compound & case & theory & remark & energy relative to the monoclinic film [meV per formula unit] \\
\hline
(Al, Ta):ZrO$_2$, antipolar orthorhombic Pbca, Al/(all cations) = 6.25%, Ta/(all cations) = 6.25% & in-plane lattice fixed to the polar phase's (001) plane at +2% biaxial strain, most stable orientation of this phase, one Zr$_{28}$Al$_2$Ta$_2$O$_{64}$ special quasirandom structure & LDA & not checked against measurements & 74.5 \\